First-principles data

the gas-phase dissociative ionization e⁻ + Ir(SiH3)(CO)2 → Ir(SiH3)(CO)⁺ (rearranged) + CO + 2 e⁻
functional: PBE0-D3(BJ)//ωB97X-D3(BJ)
remark: not checked against measurements
thermochemical threshold energy at 0 K: 9.80 eV

zero-bias MIM junction of FE Hf0.5Zr0.5O2(001) (Pca2_1) with Mo(110) on both sides, 8 cation planes thick, ordered alloy, bcc Mo strained to fit the film, abrupt single-domain model, polarization counted from cubic fluorite, with 1/2 O added for each outermost cation at its top interface
functional: PBEsol with a finer k-mesh on r2SCAN+rVV10 geometries
remark: not checked against measurements
energy difference between the polarities (polarized up minus down): -0.14 J/m²

aqueous cleavage of the Sn-O bond of Sn(OH)3-OSn(OH)3 (a cluster model of SnO2) by oxalic acid, 3 further explicit waters, etchant at 1 mol/L, a path on which the metal first binds the new group
functional: ωB97M-V/SMD//B3LYP-D4
remark: this method missed its lab check; includes the metal's uptake of water; the metal may hold too few waters; forms with a further bridge, which can be much lower, were left out
Gibbs energy of the reactant complex relative to the separated reactants (25 °C): -39.6 kJ/mol
Gibbs energy of the first transition state relative to the separated reactants (Sn-O forms and H transfer, 25 °C): -27.5 kJ/mol
Gibbs energy of the first intermediate relative to the separated reactants (with the bond whole and a new group other than water on the metal, 25 °C): -75.4 kJ/mol
Gibbs energy of the second transition state relative to the separated reactants (H transfer, 25 °C): -66.4 kJ/mol
Gibbs energy of the second intermediate relative to the separated reactants (with the bond whole and a new group other than water on the metal, 25 °C): -66.6 kJ/mol
Gibbs energy of the third transition state relative to the separated reactants (Sn-O forms, 25 °C): -64.1 kJ/mol

isolated neutral Li–Cr diatomic system, lowest electronic state found, spin-unrestricted
functional: scalar-relativistic r2SCAN
net number of unpaired spins (0.7 Å apart): 1
net number of unpaired spins (0.8 Å apart): 1
net number of unpaired spins (0.9 Å apart): 1
net number of unpaired spins (1 Å apart): 1
net number of unpaired spins (1.1 Å apart): 1
net number of unpaired spins (1.2 Å apart): 5

an isolated pair of neutral Cl and Ge atoms, lowest electronic state found, the interaction energy over the bare nuclei's repulsion
functional: scalar-relativistic r2SCAN
remark: not checked against measurements
screening function (1.8 Å apart): -0.000564
screening function (2 Å apart): -0.00100

the gas-phase dissociation InCl3(PH3) → InCl3 + PH3
functional: r2SCAN-D4//ωB97X-D3(BJ)
remark: not checked against measurements
bond dissociation energy at 0 K: 0.72 eV

the reaction BHF* → BH* + F* on Ir(211)
functional: harmonic transition-state theory on optB88-vdW//rev-vdW-DF2
remark: the same calculation in rev-vdW-DF2 missed its lab check on barriers
log10 of the forward rate constant in s⁻¹ (200 °C): 2.6
log10 of the forward rate constant in s⁻¹ (300 °C): 4.3
log10 of the forward rate constant in s⁻¹ (400 °C): 5.4
log10 of the backward rate constant in s⁻¹ (300 °C, per site at unit coverages): 4.4

the aqueous cleavage of the Si-Si bond of Si(OH)3-SiH2BH3⁻ (a cluster model of boron-doped silicon) by F⁻, 3 further explicit waters, etchant at 1 mol/L, associative path
functional: PBE0-D3(BJ)/SMD//B3LYP-D4
remark: this method missed its lab check; continuum solvation is poor at so high a charge
Gibbs energy of the reactant complex relative to the separated reactants (25 °C): 20.2 kJ/mol
Gibbs energy of the first transition state relative to the separated reactants (Si-F forms, 25 °C): 65.5 kJ/mol
Gibbs energy of the intermediate relative to the separated reactants (adduct, 25 °C): 57.0 kJ/mol
Gibbs energy of the second transition state relative to the separated reactants (Si-Si breaks and H transfer, 25 °C): 112.9 kJ/mol
Gibbs energy of the product complex relative to the separated reactants (25 °C): -66.7 kJ/mol

HF on p(2×2)-O/Ru(0001), 0.25 ML O in hcp hollows, coverage 0.99 per nm², intact
functional: vdW-DF2
remark: not checked against measurements
adsorption energy (negative if bound): -0.34 eV

4-atom tin nucleus on α-cristobalite SiO2(101) bearing 4.9 single (non-geminal) silanols per nm², lowest form found, unreacted with the surface
functional: rev-vdW-DF2
remark: the same calculation in r2SCAN+rVV10 missed its lab check; the program warned about an electronic state
binding energy per atom against free atoms (positive if bound): 2.47 eV

asymmetric 45.0° grain boundary (4 -4 1)/(-1 -14 10) (Σ99) in fcc Cu
functional: PBEsol + Landauer transport
remark: the same calculation in r2SCAN missed its lab check; a form of nearly equal energy has another resistance
specific resistance: 0.208 fΩ m²
mean electron reflection probability: 19.5 %
Landauer conductance per area: 0.9374 ×10¹⁵ S/m²

3-layer stack of WSi2N4 in AbBcBbA CaAbAaC AcCbCcA stacking, sites lettered from the bottom, anions in capitals
functional: rev-vdW-DF2
remark: not checked against measurements
lattice constant (fixed at the lone layer's): 2.909 Å
interlayer binding energy (per interface): 24.84 meV/Å²
electrostatic potential step (vacuum above minus below): -139.5 mV
out-of-plane 2D polarization (positive upward): -1.235 pC/m